Simulation summary

Task: estimate the PET-OMat-S (machine-learned potential) result for Ni2CuSn (I-4m2).
Answer: lowest zone-centre optic mode frequency (negative when imaginary) 115.2 1/cm